Computed values

Task: estimate the ωB97M-V/SMD//B3LYP-D4 result for the first transition state in the aqueous cleavage of the Si-Si bond of SiH2-Si on an edge of a ten-atom cage cut from silicon and capped with H, as on a (100) face (a cluster model of silicon) by HF (3 further explicit waters, etchant at 1 mol/L, associative path; at this point: Si-F forms and 2 H transfers).
Answer: Si-Si Wiberg bond order (bond to the leaving group) 0.80, intrinsic atomic orbital charge on the central Si 0.54 e, intrinsic atomic orbital charge on the leaving Si -0.09 e and Si-F Wiberg bond order (forming bond) 0.27

Task: estimate the ωB97M-V/SMD//B3LYP-D4 result for the first transition state in the aqueous oxidation of the Si-Si bond of Si(OH)2-Si on an edge of a ten-atom cage cut from silicon and capped with H, as on a (100) face (a cluster model of silicon) by H2O2 with NH3 (3 further explicit waters, etchant at 1 mol/L, its parts already together, multistep oxidation; at this point: Si-O forms).
Answer: Si-Si Wiberg bond order (bond to the leaving group) 0.83, intrinsic atomic orbital charge on the central Si 1.17 e, intrinsic atomic orbital charge on the leaving Si -0.06 e and Si-O Wiberg bond order (forming bond) 0.19

Task: estimate the ωB97M-V/SMD//B3LYP-D4 result for the first intermediate in the aqueous oxidation of the Si-Si bond of Si(AsH2)(SiH3)(OH)-SiH3 (a cluster model of silicon with arsenic) by H2O2 (3 further explicit waters, etchant at 1 mol/L, multistep oxidation; at this point: adduct).
Answer: Si-Si Wiberg bond order (bond to the leaving group) 0.93, intrinsic atomic orbital charge on the central Si 0.83 e and intrinsic atomic orbital charge on the leaving Si 0.33 e

Q: What does ωB97M-V/SMD//B3LYP-D4 give for the first transition state in the aqueous cleavage of the Si-Si bond of Si(OH)3-SiH2SiH3 (a cluster model of silicon) by HF (3 further explicit waters, etchant at 1 mol/L, associative path; at this point: Si-F forms)?
A: The Si-Si Wiberg bond order (bond to the leaving group) is 0.88, the intrinsic atomic orbital charge on the central Si is 1.56 e, the intrinsic atomic orbital charge on the leaving Si is 0.10 e and the Si-F Wiberg bond order (forming bond) is 0.21.

Q: What does ωB97M-V/SMD//B3LYP-D4 give for TS2 for the aqueous H2O2 oxidation of the Si-Si bond in the Si(SiH3)2(OH)-SiH3 silicon cluster (4 further explicit waters, etchant at 1 mol/L, multistep oxidation; at this point: Si-O forms, Si-Si breaks, O-O breaks and H transfer)?
A: The Si-Si Wiberg bond order (bond to the leaving group) is 0.72, the intrinsic atomic orbital charge on the central Si is 0.74 e and the intrinsic atomic orbital charge on the leaving Si is 0.25 e.

Q: What does ωB97M-V/SMD//B3LYP-D4 give for the second transition state in the aqueous oxidation of the Si-Si bond of Si(OH)3-Si(OH)3 (a cluster model of silicon) by HO2⁻ (3 further explicit waters, etchant at 1 mol/L, multistep oxidation; at this point: Si-O forms, Si-Si breaks, O-O breaks and 2 H transfers)?
A: The Si-Si Wiberg bond order (bond to the leaving group) is 0.62, the intrinsic atomic orbital charge on the central Si is 1.44 e, the intrinsic atomic orbital charge on the leaving Si is 1.51 e and the Si-O Wiberg bond order (forming bond) is 0.21.

Q: What does ωB97M-V/SMD//B3LYP-D4 give for the first intermediate in the aqueous cleavage of the Si-Si bond of SiH2(SiH3)-SiH3 (a cluster model of silicon) by OH⁻ (no further explicit waters, etchant at 1 mol/L, associative path; at this point: adduct)?
A: The Si-Si Wiberg bond order (bond to the leaving group) is 0.63, the intrinsic atomic orbital charge on the central Si is 0.63 e, the intrinsic atomic orbital charge on the leaving Si is 0.05 e and the Si-O Wiberg bond order (new bond) is 0.48.

Q: What does ωB97M-V/SMD//B3LYP-D4 give for the first transition state in the aqueous oxidation of the Si-Si bond of Si(SiH3)(OH)2-SiH3 (a cluster model of silicon) by HO2⁻ (6 further explicit waters, etchant at 1 mol/L, multistep oxidation; at this point: Si-O forms)?
A: The Si-Si Wiberg bond order (bond to the leaving group) is 0.85, the intrinsic atomic orbital charge on the central Si is 1.11 e, the intrinsic atomic orbital charge on the leaving Si is 0.24 e and the Si-O Wiberg bond order (forming bond) is 0.26.

Q: What does ωB97M-V/SMD//B3LYP-D4 give for TS2 for the aqueous H2O2 oxidation of the Si-Si bond in the Si(OH)3-Si(SiH3)3 silicon cluster (3 further explicit waters, etchant at 1 mol/L, multistep oxidation; at this point: Si-O forms, Si-Si breaks, O-O breaks and 2 H transfers)?
A: The Si-Si Wiberg bond order (bond to the leaving group) is 0.61, the intrinsic atomic orbital charge on the central Si is 1.66 e and the intrinsic atomic orbital charge on the leaving Si is -0.22 e.

Q: What does ωB97M-V/SMD//B3LYP-D4 give for the first intermediate in the aqueous cleavage of the Si-Si bond of SiF3-SiH2F (a cluster model of silicon) by F⁻ (3 further explicit waters, etchant at 1 mol/L, associative path; at this point: adduct)?
A: The Si-Si Wiberg bond order (bond to the leaving group) is 0.87, the intrinsic atomic orbital charge on the central Si is 1.65 e and the intrinsic atomic orbital charge on the leaving Si is 0.79 e.

Q: What does ωB97M-V/SMD//B3LYP-D4 give for the first transition state in the aqueous cleavage of the Si-Si bond of SiH3-SiH3 (a cluster model of silicon) by HF (4 further explicit waters, etchant at 1 mol/L, associative path; at this point: Si-F forms and 2 H transfers)?
A: The Si-Si Wiberg bond order (bond to the leaving group) is 1, the intrinsic atomic orbital charge on the central Si is 0.48 e, the intrinsic atomic orbital charge on the leaving Si is 0.37 e and the Si-F Wiberg bond order (forming bond) is 0.14.

Q: What does ωB97M-V/SMD//B3LYP-D4 give for the second intermediate in the aqueous cleavage of the Si-Si bond of SiHF-Si on an edge of a ten-atom cage cut from silicon and capped with H, as on a (100) face (a cluster model of silicon) by NH2O⁻ (3 further explicit waters, etchant at 1 mol/L, associative path; at this point: adduct)?
A: The Si-Si Wiberg bond order (bond to the leaving group) is 0.64, the intrinsic atomic orbital charge on the central Si is 1.12 e and the intrinsic atomic orbital charge on the leaving Si is -0.14 e.

Task: estimate the ωB97M-V/SMD//B3LYP-D4 result for the intermediate in the aqueous oxidation of the Si-Si bond of SiH(SiH3)(OH)-SiH3 (a cluster model of silicon) by H2O2 with F⁻ (3 further explicit waters, etchant at 1 mol/L, its parts already together, multistep oxidation; at this point: adduct).
Answer: Si-Si Wiberg bond order (bond to the leaving group) 0.93, intrinsic atomic orbital charge on the central Si 0.71 e and intrinsic atomic orbital charge on the leaving Si 0.32 e

Task: estimate the ωB97M-V/SMD//B3LYP-D4 result for the fifth intermediate in the aqueous oxidation of the Si-Si bond of SiF3-SiF3 (a cluster model of silicon) by H2O2 (3 further explicit waters, etchant at 1 mol/L, multistep oxidation; at this point: adduct).
Answer: Si-Si Wiberg bond order (bond to the leaving group) 0.77, intrinsic atomic orbital charge on the central Si 1.60 e and intrinsic atomic orbital charge on the leaving Si 1.49 e

Q: What does ωB97M-V/SMD//B3LYP-D4 give for the first saddle point on the aqueous pathway for Si-Si bond cleavage in SiH(SiH3)2-SiH3 (Si cluster model) by F⁻ (2 further explicit waters, etchant at 1 mol/L, associative path; at this point: Si-F forms)?
A: The Si-Si Wiberg bond order (bond to the leaving group) is 0.88, the intrinsic atomic orbital charge on the central Si is 0.24 e, the intrinsic atomic orbital charge on the leaving Si is 0.24 e and the Si-F Wiberg bond order (forming bond) is 0.17.

Q: What does ωB97M-V/SMD//B3LYP-D4 give for the solute SiF3-SiH(SiH3)2 in liquid H2O (dash indicates the target bond, before onset of attack)?
A: The Si-Si Wiberg bond order (bond to the leaving group) is 0.93, the intrinsic atomic orbital charge on the central Si is 1.71 e, the intrinsic atomic orbital charge on the leaving Si is -0.08 e, the HOMO energy is -10.146 eV and the LUMO energy (may be a diffuse state) is 0.851 eV.

Task: estimate the ωB97M-V/SMD//B3LYP-D4 result for the intermediate in the aqueous oxidation of the Si-Si bond of SiF3-Si(GeH3)3 (a cluster model of SiGe) by HO2⁻ (3 further explicit waters, etchant at 1 mol/L, multistep oxidation; at this point: adduct).
Answer: Si-Si Wiberg bond order (bond to the leaving group) 0.82, intrinsic atomic orbital charge on the central Si 1.69 e, intrinsic atomic orbital charge on the leaving Si -0.14 e and Si-O Wiberg bond order (new bond) 0.55

Task: estimate the ωB97M-V/SMD//B3LYP-D4 result for the second transition state in the aqueous oxidation of the Si-Si bond of SiF3-SiH3 (a cluster model of silicon) by H2O2 with HF (3 further explicit waters, etchant at 1 mol/L, its parts already together, multistep oxidation; at this point: 2 Si-O bonds form, Si-Si breaks, O-O breaks and H transfer).
Answer: Si-Si Wiberg bond order (bond to the leaving group) 0.67, intrinsic atomic orbital charge on the central Si 1.75 e and intrinsic atomic orbital charge on the leaving Si 0.30 e

Q: What does ωB97M-V/SMD//B3LYP-D4 give for aqueous SiF3-SiH2BH3⁻ (dash indicates the target bond, before onset of attack) (remark: continuum solvation is poor at so high a charge)?
A: The Si-Si Wiberg bond order (bond to the leaving group) is 0.93, the intrinsic atomic orbital charge on the central Si is 1.64 e, the intrinsic atomic orbital charge on the leaving Si is 0.29 e, the HOMO energy is -9.076 eV and the LUMO energy (may be a diffuse state) is 0.891 eV.